{"formula": "In2Sb2S3Te3", "sg": "R-3m", "case": "at the lattice parameters of Bi2Sb2S3Te3", "xc": "HSE06+D3(BJ)", "calculated energy gap [eV]": 0.00}
{"formula": "Ta5Cr", "sg": "P-3m1", "xc": "r²SCAN", "D(E) averaged from about 0.2 eV below to about 0.2 eV above E_F [states/eV per atom]": 1.107}
{"formula": "Pt2NiAl", "sg": "P4/mmm", "xc": "HSE06", "D(E) averaged from about 0.2 eV below to about 0.2 eV above E_F [states/eV per atom]": 0.648, "avg. Fermi velocity v_F [10⁵ m/s]": 3.798, "G_H [GPa]": 84.63, "aggregate Young's modulus Y (VRH) [GPa]": 226.3, "elastic tensor component C11 [GPa]": 322.4, "elastic tensor component C12 [GPa]": 199.5}
{"formula": "MgZn3O4", "sg": "Cmmm", "case": "uniaxially strained by -1.2% along [100]", "xc": "rigid-ion Morse (force field)", "volume [Å³ per atom]": 9.1}
{"formula": "BaCuIn", "sg": "P-6m2", "xc": "HSE06", "ΔE_f [eV atom⁻¹]": -0.23}
{"formula": "K2Na2SeTe", "sg": "P4mm", "xc": "PBEsol", "softest optical mode frequency at q = 0 (negative if unstable) [cm^-1]": 68.42, "mean electronic dielectric constant ε_∞": 4.204, "mean long-wavelength refractive index": 2.050}
{"formula": "HgZn4Se2Te3", "sg": "R3m", "case": "-2.4% uniaxial strain along [11-20]", "xc": "r²SCAN", "unit-cell parameter c [angstrom]": 52.77, "density [g/cm³]": 6.122, "average nearest-neighbour interatomic distance [angstrom]": 2.569, "shortest Se–X distance (X in the first shell) [angstrom]": 2.461, "largest Se–ligand distance in the first coordination shell [angstrom]": 2.636, "average strain perpendicular to the loading direction [%]": 0.691}
{"formula": "FrCs3I4", "sg": "Cmmm", "xc": "PET-MAD-S 1.6 (machine-learned potential)", "G_H [GPa]": 4.34, "aggregate Young's modulus Y (VRH) [GPa]": 11.02, "Poisson's ratio (Voigt–Reuss–Hill average)": 0.269, "v_L (polycrystal) [km/s]": 1.883, "polycrystalline transverse sound velocity [km/s]": 1.059, "elastic Debye temperature θ_D [K]": 89.34}